Simulation summary

| Crystal | System | Theory | Remark | Activation barrier (from the adsorbed state) [eV] | Transition-state energy (relative to the separated reactants) [eV] | Reverse barrier (from the adsorbed products) [eV] | Overall barrier (largest rise from any state to a later one, desorption included) [eV] |
|---|---|---|---|---|---|---|---|
| α-quartz SiO2(0001) with 9.7 geminal silanols per nm² | reaction O-H* + SiMe3(NMe2) → O-SiMe3* + HNMe2 (first ligand exchange), A = 1.44 nm² per surface cell | r2SCAN+rVV10 | this method missed its lab check on barriers | 0.40 | -0.39 | 0.81 | 0.40 |